First-principles data

Within r2SCAN, an O atom (bonded to 2 In and 2 Ga; 2.97 Å from the defect) at an O vacancy holding one H (charge -1; as H on metal; the missing O was bonded to 1 In, 1 Ga and 1 Zn; nearest metals Ga at 1.8 Å, Zn at 2.1 Å, In at 2.6 Å, Zn at 2.7 Å and Zn at 3.3 Å) in a-InGaZnO4 (remark: such values missed their lab check; a learned potential made the glass; it may ionize in a larger cell; metals trap two of the electrons, and in HSE06 such forms are almost never as stable as charge +1; includes a lasting rearrangement of the glass) is found to have a C_Q(¹⁷O) of 2.84 MHz and an asymmetry parameter of the nuclear quadrupole interaction of 0.69.
Within HSE06 on r²SCAN geometries, an O atom (bonded to 3 In and 1 Zn; to 3 In without the defect; 2.83 Å from the defect) at interstitial H (charge -1; as H on metal; nearest metals Zn at 1.8 Å, In at 1.8 Å, Ga at 2.3 Å, Zn at 2.6 Å and In at 3.5 Å) in amorphous In-Ga-Zn oxide (In:Ga:Zn = 3:1:2) (remark: such values missed their lab check; a learned potential made the glass; usually not the lowest form at this charge; the sign means little, as η is near 1) is found to have a C_Q(¹⁷O) of -3.72 MHz.
An O atom (bonded to 1 In, 1 Ga and 1 Zn; 3.14 Å from the defect) at an O vacancy (charge +2; the missing O was bonded to 1 In, 1 Ga and 2 Zn; nearest metals Zn at 2.1 Å, In at 2.5 Å, Ga at 2.6 Å, Zn at 2.7 Å and Zn at 3.5 Å) in amorphous In-Ga-Zn-O (In:Ga:Zn = 4:2:3) was studied in r2SCAN (remark: such values missed their lab check; a learned potential made the glass; includes a lasting rearrangement of the glass), where its C_Q(¹⁷O) equals 6.09 MHz and its asymmetry parameter of the nuclear quadrupole interaction equals 0.24.
An O atom (bonded to 4 Zn at 1.92 to 2.03 Å) in amorphous In-Ga-Zn-O (In:Ga:Zn = 1:1:4) (non-defective cell, melt-quench realization 4) was studied in HSE06 on r²SCAN geometries (remark: such values missed their lab check; a learned potential made the glass), where its C_Q(¹⁷O) equals 1.63 MHz.